Computed values

ZnCaBaTe3 (Cmcm) by r2SCAN → volume 33.7 Å³/atom
ordered Mg0.2Cd0.8Te (I-4m2) by PBEsol (remark: doubtful) → static permittivity 11.1
CuPt-ordered GaAlAs2 (R3m), at 1 GPa by r2SCAN → lattice constant a 3.994 Å, lattice constant c 19.56 Å, density 4.544 g/cm³, mean distance to the nearest neighbour 2.445 Å, shortest distance from Ga to its first shell of neighbours 2.447 Å, longest distance from Ga to its first shell of neighbours 2.448 Å
BaIn2 (Imma), -0.75% biaxial strain in the (001) plane by LDA → density of states within about 0.2 eV of the Fermi level 0.254 states/eV per atom
Sn4Ni3 (C2/m), +2.4% [010]/[100] shear strain by r2SCAN → calculated band gap 0.00 eV; vs expt.: unstrained Sn4Ni3 (C2/m): band gap 0 eV (metallic, no gap)
Ga2In2NSb3 (P3m1) by PBEsol → energy of formation 0.27 eV/atom
BiLiNa3Cs2As (Pm) by r2SCAN → mean electron mass 0.13 m_e
AlTiRu (I4mm) by PBEsol → longitudinal speed of sound in a polycrystal 6.446 km/s, transverse speed of sound in a polycrystal 3.419 km/s, elastic Debye temperature 467.0 K
Ni2HfGe (P6_3/mmc) by LDA → density of states within about 0.2 eV of the Fermi level 0.646 states/eV per atom
InSc2N3 (P-3m1), under uniaxial strain of +1% in the [0001] direction by GW (G0W0@r²SCAN) → calculated band gap 2.02 eV
Al4GaPSb4 (R3m) by r2SCAN → hole mass (harmonic mean over directions) 0.189 m_e
VAgBaNaSe4 (I-4) by r2SCAN → density of states within about 0.2 eV of the Fermi level 0.444 states/eV per atom, spin polarisation near the Fermi level 99.35 %, largest spin moment on one atom 1.230 μB
SnPb3S4 (C2/m), biaxial ε∥ = -1.5%, (001) plane by PBEsol → energy relative to the unstrained cell 3.910 meV/atom, mean in-plane stress, positive in tension -1.670 GPa
In3GaAl2Sb6 (Cm) by MACE-MPA-0 (machine-learned potential) → volume 32.8 Å³/atom
YGaInP3 (P6_3mc) by PBEsol → mean electron mass 0.09 m_e
Bi2TlO4F (C2/m) by RPA@r²SCAN → energy of formation -1.34 eV/atom
TaNb3AsBi3 (Pmm2), +1.2% uniaxial strain along [010] by r2SCAN → lattice constant a 3.671 Å, lattice constant b 3.769 Å, lattice constant c 12.55 Å, density 11.10 g/cm³, mean distance to the nearest neighbour 2.784 Å, shortest distance from Ta to its first shell of neighbours 2.845 Å
Cs3Br2Cl (Cmcm) by r²SCAN+D4 → energy of formation -2.17 eV/atom
ZnPb4S3Se2 (R3m) by r2SCAN → volume 26.0 Å³/atom
ordered LaTe0.5S0.5 (R-3m) by PBEsol (remark: without LO-TO splitting) → top optical phonon 274 cm-1
LaBaO2Cl (P4mm) by BLYP → energy of formation -3.34 eV/atom
NiCu2Y6Mg3 (Cmmm), biaxial ε∥ = +1%, (010) plane by r2SCAN (remark: without LO-TO splitting) → top optical phonon 218 cm-1
Cd7S3Te4 (Imm2) by r2SCAN (remark: without LO-TO splitting) → top optical phonon 279 cm-1
GaP3 (R-3m) by PET-MAD-S 1.6 (machine-learned potential) → volume 17.6 Å³/atom